Calculated properties

Q: What does PBEsol+D3(BJ) give for AgNCO in Cm?
A: The relative energy vs. Cmcm ordering is 10.15 meV per atom.

Task: estimate the GGA-PBEsol result for BaSrIrO4 in I4mm (remark: doubtful).
Answer: relative energy vs. Cmcm ordering -9.262 meV per atom

Q: What does SevenNet-l3i5 (machine-learned potential) give for Ba3ScAlO6 in I4mm?
A: The relative energy vs. Cmcm ordering is 43.04 meV per atom.

Task: estimate the PET-OMAD-S (machine-learned potential) result for Zr3GeP in P1 (Cm ordered phase, 38% dissimilar pairs).
Answer: relative energy vs. Cmcm ordering 108.4 meV per atom